According to HSE06 ΔSCF on r2SCAN+rVV10 geometries, a surface O atom (bonded to Si, and to Al of the adsorbate; 0.3 Å below the adsorbate-free surface's top heavy atom) beside the adsorbed product of the step O-AlMe(OiPr)* + O3 → O-AlMe(OCMe2-OOOH)* (earlier: AlMe2(OiPr) monomer binds at O-H and loses Me as CH4) on hydroxylated α-cristobalite SiO2(101) (single silanols, 4.9 OH/nm²) (coverage 0.61 per nm²) (remark: its lab check passed, but had no case like this; the product may have lower forms) has a core-level O 1s binding energy (from the vacuum level of the adsorbate-free surface, calibrated to one measured line) of 536.68 eV and a core-level O 1s binding-energy shift (relative to the substrate's own line) of -1.27 eV.